{"formula": "(-111)-oriented monoclinic HfO2 after surface hydroxylation (2.3 × 10¹⁴ terminal and 2.3 × 10¹⁴ bridging OH groups/cm²)", "case": "O atom (in GaHO; bonded to H and Ga, and to Hf of the surface) of the adsorbed product of the step O-H* + O-Ga(OH)2* → (O)2Ga(OH)* + H2O (earlier: GaMe3 binds at O-H and loses Me as CH4, then H2O replaces the grafted group's Me with OH, releasing CH4 (twice)), adsorption density 0.76 nm⁻²", "xc": "r2SCAN on r2SCAN+rVV10 geometries", "remark": "the product may have lower forms", "O Bader charge (ground state) [e]": -1.28, "Bader charge on core-ionised O, counting the hole's positive charge [e]": -0.97, "adsorbate Bader electron gain in the core-hole state (overstates charge transfer)": 0.36}